{"compound": "LaMn2Si2", "space_group": "I4/mmm", "method": "DFT (r2SCAN)", "calculated VBM–CBM gap [eV]": 0.0}
{"compound": "B2BeC2Lu2", "space_group": "Cmmm", "method": "DFT (r2SCAN)", "magnetization M [μB/atom]": 0.0}